| formula | symmetry | case | method | remark | result |
|---|---|---|---|---|---|
| 4H-carborundum | - | Ge atom occupying a C lattice site (Ge_C), 4H polytype, hexagonal (h) C site, neutral | DFT-PBEsol | - | Ge self-force constant along the softest principal axis 25.0 eV/Å²; on-site force constant of Ge along the intermediate principal axis 25.8 eV/Å²; on-site spring constant k_max of germanium in the direction of greatest stiffness 25.8 eV/Å² |
| elemental silicon-I | - | substitutional Ge (Ge_Si), neutral | DFT-r2SCAN | - | onsite force constant Φii of the germanium atom along any direction 13.2 eV/Å² |
| c-boron monophosphide | - | Ge atom occupying a P lattice site (Ge_P), charge -1 | DFT-r2SCAN | - | onsite force constant Φii of the germanium atom along any direction 20.9 eV/Å² |
| 2H-aluminium nitride | - | Ge atom occupying an Al lattice site (Ge_Al), charge -1 | DFT-PBEsol | - | Ge self-force constant along the softest principal axis 11.2 eV/Å²; on-site force constant of Ge along the intermediate principal axis 11.2 eV/Å²; on-site spring constant k_max of germanium in the direction of greatest stiffness 14.8 eV/Å² |
| gallium(III) antimonide-I | - | Ge atom occupying a Ga lattice site (Ge_Ga), charge +1 | DFT-HSE06 | - | onsite force constant Φii of the germanium atom along any direction 9.9 eV/Å² |
| cubic boron monoarsenide | - | Ge atom occupying a B lattice site (Ge_B), charge +1 | DFT-HSE06 | from a small supercell, whose images affect the defect strongly | onsite force constant Φii of the germanium atom along any direction 20.3 eV/Å² |
| bixbyite diindium trioxide | #206 | Ge atom occupying an In lattice site (Ge_In), S6-symmetric In site, charge +1 | DFT-r2SCAN | - | Ge self-force constant along the softest principal axis 16.9 eV/Å²; on-site force constant of Ge along the intermediate principal axis 22.4 eV/Å²; on-site spring constant k_max of germanium in the direction of greatest stiffness 22.4 eV/Å² |
| wurtzite indium mononitride | #186 | Ge atom occupying an In lattice site (Ge_In), charge +1 | DFT-PBEsol | the host's gap nearly or wholly closes in this functional | Ge self-force constant along the softest principal axis 20.7 eV/Å²; on-site force constant of Ge along the intermediate principal axis 21.0 eV/Å²; on-site spring constant k_max of germanium in the direction of greatest stiffness 21.0 eV/Å² |